Computed values

[RPBE ΔSCF on r²SCAN+rVV10 geometries] clean (110) surface of tungsten, surface W atom (bonded to 10 W, and to S of the adsorbate; level with the adsorbate-free surface's top heavy atom; one of 4 alike) beside reacted COS (split into CO (on W) and S (on W)), coverage = 0.88/nm2 (remark: its lab check passed, but had no case like this; other products may be lower): W 4f7/2 core-level binding energy relative to EF (calibrated against one experimental peak) = 31.28 eV, XPS chemical shift of W 4f7/2 from the substrate component = -0.12 eV